Computed values

compound & space group & theory & result & measured \\
\hline
Fe7Co & R-3m & DFT-r2SCAN & highest magnetic moment on any atom 2.89 Bohr magnetons; net magnetization 2.56 T; magnitude of the spin polarisation of the Fermi-level density of states 61 %; lowest energy among non-FM spin configurations, referenced to FM 149 meV per magnetic atom & - \\
cinnabar-type HgSe & - & DFT-r2SCAN & clamped-ion permittivity ε$_∞$ computed with the r2SCAN functional 10.11 & HgSe (F-43m): electronic permittivity 12 \\